DFT results

| crystal | space group | system | theory | cell volume per atom [Å³ per atom] |
|---|---|---|---|---|
| WMo2ReS8 | #8 | uniaxially strained by -1.5% along [010] | PBE+D3(BJ) | 17.1 |